Simulation summary

* orthorhombic Th2VN3 (Immm): r2SCAN+rVV10 formation enthalpy -1.75 eV atom⁻¹
* orthorhombic Ti3Tc (Immm): r²SCAN formation enthalpy -0.32 eV atom⁻¹
* HgCdBr4 (I-4): HSE06+D3 formation enthalpy -0.72 eV atom⁻¹
* tetragonal BaBiI (P4/nmm): r2SCAN+rVV10 formation enthalpy -1.50 eV atom⁻¹
* tetragonal CsAlSiS4 (I-4): r2SCAN+rVV10 formation enthalpy -1.27 eV atom⁻¹
* tetragonal MoMnPt2 (P4/mmm): r²SCAN formation enthalpy -0.51 eV atom⁻¹
* hexagonal AcAuPb (P63mc): r²SCAN formation enthalpy -0.80 eV atom⁻¹
* monoclinic Y4N2S3 (C2/m): r²SCAN formation enthalpy -2.24 eV atom⁻¹
* monoclinic ordered K1.5Li0.5TiO3 (C2/m): HSE formation enthalpy -2.42 eV atom⁻¹
* hexagonal SnW3O9 (P6/mmm): r²SCAN formation enthalpy -2.11 eV atom⁻¹
* hexagonal AcIr3Al2 (P6/mmm): r²SCAN formation enthalpy -0.89 eV atom⁻¹
* InZrSe2 (R-3m): r2SCAN+rVV10 formation enthalpy -1.10 eV atom⁻¹
* SrCu2SnSe4 (Ama2): r2SCAN+rVV10 formation enthalpy -0.83 eV atom⁻¹
* orthorhombic Pb5Bi2O4F8 (Imm2): r2SCAN+rVV10 formation enthalpy -2.05 eV atom⁻¹
* Ba2MgB2S6 (R-3m): HSE formation enthalpy -1.35 eV atom⁻¹
* rhombohedral ordered Tc2FeGe0.5Si0.5 (R-3m): GGA-PBE formation enthalpy -0.17 eV atom⁻¹
* trigonal Co2Os3Ir4C (P-3m1): GGA-PBEsol formation enthalpy 0.09 eV atom⁻¹
* tetragonal NaBi (P4/mmm): vdW-DF-cx formation enthalpy -0.32 eV atom⁻¹ [measured: formation enthalpy -15.6 kcal/mol (298 K)]
* Zr2NS (P63/mmc): r²SCAN formation enthalpy -1.83 eV atom⁻¹
* orthorhombic Tl3BaInI6 (Cmc21): r2SCAN+rVV10 formation enthalpy -1.02 eV atom⁻¹
* tetragonal Zn2PtO4 (P4122): HSE formation enthalpy -1.12 eV atom⁻¹
* tetragonal LiCoAs (P4/nmm): r²SCAN formation enthalpy -0.47 eV atom⁻¹
* orthorhombic KHBr2 (Pnma): r2SCAN+rVV10 formation enthalpy -1.12 eV atom⁻¹
* orthorhombic AcGaO3 (Cmcm): HSE formation enthalpy -2.72 eV atom⁻¹
* LiMgSCl (P4/nmm): r²SCAN formation enthalpy -1.86 eV atom⁻¹
* hexagonal RhSe (P63/mmc): r²SCAN formation enthalpy -0.30 eV atom⁻¹
* tetragonal KNiAs (P4/nmm): r2SCAN+rVV10 formation enthalpy -0.38 eV atom⁻¹
* PbTiS2 (R-3m): r²SCAN formation enthalpy -1.19 eV atom⁻¹
* 1T-PdSe2: GGA-PBEsol formation enthalpy -0.34 eV atom⁻¹
* hexagonal La3RhIr2Sn3 (P-62m): r²SCAN formation enthalpy -0.90 eV atom⁻¹
* monoclinic Hg3Te2I2 (C2): r2SCAN+rVV10 formation enthalpy -0.29 eV atom⁻¹
* KLiBaH4 (I4mm): rev-vdW-DF2 formation enthalpy -0.47 eV atom⁻¹